Calculated properties

formula & space group & method & remark & result \\
\hline
tetragonal NaReO$_4$ & P4/nbm, No. 125 & r²SCAN & - & calculated band gap 3.67 eV \\
hexagonal Tc$_3$Pd & P6$_3$/mmc, No. 194 & r²SCAN & - & density 11.64 g/cm³; energy above competing phases -88 meV/atom; cohesive energy 5.81 eV/atom; states at Fermi level 0.40 per eV per atom \\
orthorhombic TbAcFe$_2$O$_6$ & Pmc2$_1$, No. 26 & r2SCAN+U & 4f moments left out & net magnetic moment 0.00 μB per atom \\
GdRh3PdPb & R3m & r²SCAN & - & volume 18.2 Å³ per atom \\